DFT results

Crystal & Space group & Case & Functional & Remark & Result \\
\hline
a-In-Zn-O (cation ratio In:Zn = 1:1) & - & O atom (of those within 4 Å) whose 1s level changes most at an O vacancy (charge 0) & HSE06 ΔSCF on r2SCAN geometries & not checked against measurements; a learned potential made the glass; some sites may ionize in a larger cell; some sites aren't minima in HSE06; some sites include a lasting rearrangement of the glass & core-level O 1s binding-energy shift (relative to its element's mean in the defect-free film, mean over 15 sites) -0.03 eV; core-level O 1s binding-energy shift (relative to its element's mean in the defect-free film, lowest of 15 sites) -0.54 eV; core-level O 1s binding-energy shift (relative to its element's mean in the defect-free film, highest of 15 sites) 0.70 eV; scatter (1σ) of the core-level O 1s binding-energy shift (over 15 sites) 0.34 eV; core-level O 1s binding-energy shift (relative to its element's mean in the defect-free film, mean over the 5 sites where it's bonded to 2 In and 2 Zn) -0.01 eV; core-level O 1s binding-energy shift (relative to its element's mean in the defect-free film, mean over the 5 sites where it's bonded to 1 In and 3 Zn) 0.16 eV \\
am-Ga$_{2}$O$_{3}$ & - & O atom (of a hydroxyl; neighbours Ga at 1.90 Å (which has 4 O), Ga at 2.15 Å (5 O); H at 0.970 Å; 0.97 Å from the defect) at interstitial H (charge +1; as a hydroxyl; nearest metals Ga at 2.4 Å, Ga at 2.6 Å, Ga at 2.6 Å, Ga at 3.1 Å and Ga at 3.4 Å), 1 eV broadening, energy scale calibrated to ZnO's measured peak & r2SCAN with a full core hole & not checked against measurements; a learned potential made the glass; includes a lasting rearrangement of the glass & peak cross-section of the O K-edge absorption (1st of 2 peaks) 1.89 Mb; peak cross-section of the O K-edge absorption (2nd of 2 peaks) 1.02 Mb \\
a-In-Zn-O (cation ratio In:Zn = 5:1) & - & In atom (bonded to 5 O; 3.67 Å from the defect) at interstitial H (charge -1; as H on metal; nearest metals In at 1.9 Å, In at 2.0 Å, In at 2.2 Å, In at 3.2 Å and Zn at 3.3 Å) & DFT-r2SCAN & not checked against measurements; a learned potential made the glass; usually not the lowest form at this charge; without the cell's charged background, about 0.2 eV higher per unit of positive charge; with the core hole its sign may differ & initial-state In 1s binding-energy shift (relative to its element's mean in the defect-free film) -0.04 eV; initial-state In 1s binding-energy shift (relative to the same atom without the defect) -0.41 eV \\
O vacancy near the interface of an amorphous SiO$_{2}$ layer on a MoS$_{2}$ monolayer & - & 2.5 Å into the amorphous SiO2 from interface 1, total charge 0, reaction: Si-Si + H2O → Si-OH + H-Si & HSE06+D3(BJ) + transition-state theory with a kT/h prefactor & one path at one site in one model; not checked against measurements & log10 of the zero-point-corrected reverse rate per second (at 125 °C) -28.3; log10 of the zero-point-corrected reverse rate per second (at 400 °C) -11.2 \\
gas-phase dissociative electron attachment e⁻ + AlMe2(NH3) → AlMe(NH3) + CH3⁻ & - & - & CCSD(T)//ωB97X-D3(BJ) & not checked against measurements & thermochemical threshold energy at 0 K 2.22 eV \\
amorphous Al$_{2}$O$_{3}$ surface with F at an areal density of 7.2 atoms/nm² & - & Xe atom (no bond to the surface) of reacted XeF2 (split into Xe (with no bond to the surface) and 2 × F (on Al)), coverage 0.90 per nm² & PBEsol ΔSCF on r2SCAN+rVV10 geometries & its lab check passed, but had no case like this; one small patch, and a learned potential made the glass; the surface is metastable, as it has a lower form; other products may be lower & core-level Xe 3d5/2 binding energy (from the vacuum level of the adsorbate-free surface, calibrated to one measured line) 675.81 eV \\
one Se atom on free-standing monolayer h-BN with a divacancy & - & where it lands & r2SCAN+rVV10 & bonds of the sheet break open & distance from the sheet's mid-plane 0.72 Å; Bader charge of Se 0.14 e; magnetic moment in the PAW sphere of Se 0.00 μB; shortest distance from the guest Se to the sheet's B 2.02 Å; shortest distance from the guest Se to the sheet's N 2.07 Å; largest displacement of an atom of the sheet 0.55 Å \\
bare Co(0001) & - & O atom (in Cl3MoO; bonded to Mo, and to 3 Co of the surface) of the adsorbed product of the step MoOCl4 → MoOCl3* + Cl*, coverage 1.19 per nm² & r2SCAN ΔSCF on r2SCAN+rVV10 geometries & its lab check passed, but had no case like this; the product may have lower forms & core-level O 1s binding energy (from the Fermi level, calibrated to one measured line) 530.16 eV \\
SiBrI$_{3}$/TiSi(210) adsorption system (Si-terminated surface, crystal axes chosen so that b < c < a) & - & - & rev-vdW-DF2 & an adsorbate has partly split; some starts fell apart, so it may be short-lived & shortest bond from adsorbate Si to surface Si 2.69 Å; shortest bond from adsorbate I to surface Ti 2.73 Å; Br-Si bond length within the adsorbate 2.31 Å; longest Si-I bond length within the adsorbate 2.98 Å \\
O absorbed interstitially just under the Al-terminated Al$_{3}$Ti(110) surface & - & 1.4 O atoms/nm², most stable site up to 2.15 Å deep & BEEF-vdW on rescaled rev-vdW-DF2 geometries & the same calculation in rev-vdW-DF2 missed its lab check on pure metals & absorption energy (O taken from gaseous H2O minus H2, negative if exothermic) -0.30 eV; energy relative to O on the surface 1.58 eV \\
InGaZnO4 & P2/m & Hf on In's site next to interstitial O, Ga and Zn ordered in rows, charge 0, spin 1/2, on the In site with 6 O at a mean 2.19 Å, about Cs symmetry, nucleus: Zn with 6 O at 2.02 to 2.26 Å, 2.07 Å from the atom with the most spin & r2SCAN on HSE06 geometries & this charge is never the stable one & quadrupole coupling eQVzz/h of ⁶⁷Zn 14.6 MHz; net spin on the atom (in its Voronoi cell) -0.001 electrons \\
Re/W(110) (single adatom) & - & - & r2SCAN+rVV10 & - & distance to the nearest W atom (at the easiest hop's saddle) 2.35 Å; height above the clean surface's outermost atom (at the easiest hop's saddle) 1.84 Å; Bader charge (at the easiest hop's saddle) -0.53 e; magnitude of its Hirshfeld spin moment (at the easiest hop's saddle) 0.00 μB \\
rhodium aluminide & Pm$\bar{3}$m, cubic & Cu randomly substituted for Al, 6.1 per 100 lattice sites, or 12% of the Al sites, atoms at rest, averaged over directions & PBEsol + Kubo-Greenwood & not checked against measurements; the extrapolation to zero broadening is over 20% unsure & residual resistivity 34.2 μΩ cm; residual resistivity per defect concentration 5.6 μΩ cm per % of sites \\
an isolated pair of neutral He and I atoms & - & lowest electronic state found, head-on collision, by centre-of-mass energy & scalar-relativistic CCSD(T) & not checked against measurements & distance of closest approach (at 1000 eV) 0.2901 Å; distance of closest approach (at 3000 eV) 0.1662 Å \\
H/Ge(110) at a coverage of one H on every top-layer Ge atom & - & etch step (*Ge)(*GeH)2GeF + HF(g) + H2O(g) → (*Ge)(*GeH)GeF2 + *GeH2 + H2O(g) (HF breaking the Ge-Ge chain bond, with H2O as the proton's relay), 1.36 nm² cell & RPBE//r2SCAN+rVV10 & r2SCAN+rVV10 missed its lab check on barriers & activation barrier (from the adsorbed state) 2.55 eV; transition-state energy (relative to the separated reactants) 2.05 eV; reverse barrier (from the adsorbed products) 1.07 eV \\
Mo(NMe2)4 adsorbed on amorphous SiO2 with 2.1 OSiMe3 and 2.1 OH per nm² & - & coverage 0.69 per nm², intact & RPBE-D3//r2SCAN+rVV10 & not checked against measurements; one small patch, and a learned potential made the glass; the surface is metastable, as it has a lower form & adsorption energy (negative if bound) -0.78 eV \\
hydroxylated m-HfO$_{2}$($\bar{1}$11) slab with 2.3 singly coordinated and 2.3 bridge-bonded OH groups per nm² of surface & - & C atom (bonded to 3 H and C) of intact adsorbed EtI, coverage 0.76 per nm² & PBEsol ΔSCF on r2SCAN+rVV10 geometries & its lab check passed, but had no case like this & core-level C 1s binding energy (from the vacuum level of the adsorbate-free surface, calibrated to one measured line) 290.10 eV \\
OH-covered Cu$_{2}$O(100) (5.6 bridging OH per nm²), a model for native Cu oxide & - & reaction C6H11O* + H2O → C6H12O + OH* at a full inhibitor layer of 3-hexyne (bound by hexyne + H* → C6H11*; 2.8 per nm²), 1.43 nm² cell & HSE06-D3(BJ)//r2SCAN+rVV10 & r2SCAN+rVV10 missed its lab check on layers' densities and losses; the reference surface relaxed to a lower form & transition-state energy (relative to the separated reactants) 0.43 eV; reaction energy (from the separated reactants to the adsorbed products) 0.30 eV; reaction energy (from the separated reactants to the separated products) 0.36 eV; desorption energy of the gaseous product 0.06 eV \\
the gas-phase dissociation SiEtF⁻ → SiF + C2H5⁻ & - & - & ωB97M-V//ωB97X-D3(BJ) & not checked against measurements & dissociation energy at 0 K 3.66 eV \\
amorphous SiOCN network in which 11% of the atoms are hydrogen (simulation cell Si$_{40}$O$_{40}$N$_{18}$C$_{10}$H$_{14}$) & - & reaction Si-C + H2 → Si-H + H-C of one molecule with one Si-C bond, at one 1.84 Å bond picked as typical, with the attacked Si bonded to 1 O, 2 N and 1 C, and the leaving C to 2 H and 2 Si at angles of 106°, 113° and 114° to the bond & r2SCAN+rVV10 & this method missed its lab check on reaction energies; the glass is a bond-switching model & reaction energy (from the free gas and the empty glass, negative if favourable) 1.63 eV \\
Rh & Fm-3m & free-standing 1.1 nm thick (111) film, 5 atomic layers, with 8 F atoms/nm² adsorbed in an ordered layer on the top face, 300 K, current along [10-1] & DFT-r2SCAN & not checked against measurements & ballistic conductance per width 21.2 G₀/nm; ballistic conductance per cross-sectional area 1.49 ×10¹⁵ S/m²; ratio to the bulk's ballistic conductance per area 0.646; ratio to the bulk's conductivity (at the same constant relaxation time) 0.461 \\
gas-phase reaction Sn(iPr)(NMe2)3 → Sn(iPr)(NMe2)2 + NMe2 & - & - & PBE0-D3(BJ) & - & Sn-N distance to the leaving ligand in the reactant 2.033 Å; total Wiberg-Mayer bond order to the leaving ligand 0.77; relaxed force constant of the bond that breaks 247 N/m; Bader charge on the leaving ligand in the reactant -0.56 e; electronic dissociation energy to unrelaxed fragments 258 kJ/mol \\
4H-carborundum & - & magnesium-on-silicon substitution, 4H polytype, charge -1, spin 1/2, on the quasi-cubic site of Si, about Cs symmetry, nucleus: Si with 4 C at 1.85 to 1.89 Å, 1.85 Å from the atom with the most spin, mean of 2 alike & r2SCAN on HSE06 geometries & - & net spin on the atom (in its Voronoi cell) 0.000 electrons \\
Ca$_{7}$Tl$_{3}$N$_{2}$ & Cmmm, orthorhombic & r2SCAN structure, axes c < a < b & r2SCAN with spin–orbit coupling + Boltzmann transport with a constant relaxation time & the same calculation in r2SCAN missed its lab check on Hall coefficients for a constant mean free path; a component's sign depends on the scattering that is assumed; may not be converged; so anisotropic that a polycrystal's value can lie far from the mean & ordinary weak-field Hall coefficient at 295 K (negative if electron-like) (field along a) -0.369 ×10⁻¹⁰ m³/C; ordinary weak-field Hall coefficient at 295 K (negative if electron-like) (field along b) 0.320 ×10⁻¹⁰ m³/C; ordinary weak-field Hall coefficient at 295 K (negative if electron-like) (field along c) 14.4 ×10⁻¹⁰ m³/C; ordinary weak-field Hall coefficient at 295 K (negative if electron-like) (averaged over directions) 4.78 ×10⁻¹⁰ m³/C \\
amorphous Si3N4 with 4.3 NH2 and 4.3 NH per nm² & - & reaction N-H* + SiMe2(nBu)(NMe2) → N-SiMe2(nBu)* + HNMe2 (SiMe2(nBu)(NMe2) = butyl(dimethylamino)dimethylsilane), 2.33 nm² cell & r2SCAN+rVV10 & this method missed its lab check on barriers; its edge-sharing tetrahedra may be unusually reactive; one patch of a glass that a learned potential made; the slab has a lower form & activation barrier (from the adsorbed state) 1.38 eV; transition-state energy (relative to the separated reactants) 0.52 eV \\
HfO$_{2}$:Sr (Pca2₁, 3.12% cation-site substitution, 1.56% of O sites vacant for charge balance) & - & (001) film at -1% biaxial strain, one quasi-random Hf31SrO63 cell, single domain, axis 1 the long one and 3 along the polarization as counted from fluorite & DFT-r2SCAN & not checked against measurements & piezoelectric constant e33 -0.97 C/m²; piezoelectric constant e31 -1.26 C/m²; piezoelectric constant e32 -1.49 C/m²; piezoelectric constant e15 -0.17 C/m²; piezoelectric constant e24 0.61 C/m² \\
reaction H2* + F* → HF* + H* on Mo/Si-terminated tetragonal MoSi2(110) & - & - & harmonic transition-state theory on RPBE//rev-vdW-DF2 & - & log10 of the forward rate constant in s⁻¹ (200 °C, per site at unit coverages) 1.2; log10 of the forward rate constant in s⁻¹ (300 °C, per site at unit coverages) 3.1; log10 of the forward rate constant in s⁻¹ (400 °C, per site at unit coverages) 4.4; log10 of the backward rate constant in s⁻¹ (300 °C, per site at unit coverages) 11.2 \\
N dangling bond (backed by three Ga) with added H near the interface of Al2O3 on GaN(0001) & - & 1.2 Å into the GaN from interface 2, the N face, (000-1), of GaN against Al2O3 & HISS & one site in one model; a lower structure may be missing; not checked against measurements & passivation reaction energy (negative if exothermic) exchanging atoms with H2 molecules (Fermi level at mid-gap of GaN) -2.25 eV \\
clean (10$\bar{1}$0) surface of ruthenium & - & reaction SiMe3(NMe2) → SiMe3* + NMe2* (SiMe3(NMe2) = (dimethylamino)trimethylsilane), 0.92 nm² cell & r2SCAN+rVV10 & r2SCAN+rVV10's magnetism here may be an artefact & Si-N distance at the transition state (a bond that the reaction breaks) 2.09 Å; lower bound on the transition state's imaginary frequency 60 cm-1 \\
Al(iPr-amd)I adsorbed on Al-terminated θ-CuAl2(001) & - & iPr-amd: N,N'-diisopropylacetamidinate & rev-vdW-DF2 & - & shortest bond from adsorbate Al to surface Al 2.53 Å; shortest bond from adsorbate C to surface Al 2.10 Å; shortest bond from adsorbate N to surface Al 2.02 Å; Al-C bond length within the adsorbate 2.50 Å; longest C-C bond length within the adsorbate 1.53 Å; longest Al-N bond length within the adsorbate 1.97 Å \\
gaseous TaCl5(AsH3)⁺ & - & doublet, in loosely held pieces, cation of: (arsine)pentachlorotantalum & ωB97X-D3(BJ) & DFT may falsely share the charge between the ion's pieces & zero-point energy 0.847 eV \\
gas-phase dissociative attachment (e + La(NH$_{2}$)$_{2}$ → NH$_{2}$ + La(NH$_{2}$)⁻) & - & - & PBE0-D3(BJ)//ωB97X-D3(BJ) & not checked against measurements & thermochemical threshold energy at 0 K 3.32 eV \\